Computed values

compound  case  theory  remark  log10 of the zero-point-corrected forward rate per second (at 125 °C)  log10 of the zero-point-corrected forward rate per second (at 400 °C)
silicon dangling bond back-bonded to one oxygen and two germanium atoms near the interface of HfO2/SiO2 on Si0.75Ge0.25(001) biaxially strained to match silicon  0.4 Å into the Si0.75Ge0.25 from interface 4, the lower (001) face of Si0.75Ge0.25 against SiO2, total charge 0, reaction: Si-H + H′2 → Si-H′ + HH′  r2SCAN + transition-state theory with a kT/h prefactor  one path at one site in one model; the reactants have a lower arrangement; the same calculation in HSE06 missed its lab check  -7.4  1.1